Simulation summary

DFT-r2SCAN run on monoclinic Ta₂NbSe₄ (space group Pm) finished: average first-shell bond length around the Se site = 2.677 Å
DFT-PBEsol run on IrGe2 (space group C2/m) finished: atomic volume = 16.3 Å³ per atom
DFT-r2SCAN run on monoclinic Fr₄NaAg₃S₄ (space group C2/m), at a pressure of 1 GPa finished: longest Fr–X distance (X = first-shell neighbor) = 4.072 Å, dilatation ΔV/V = -5.504 %
MACE-MPA-0+D3(BJ) (machine-learned potential) run on CuSiPS (space group R3m) finished: atomic volume = 17.3 Å³ per atom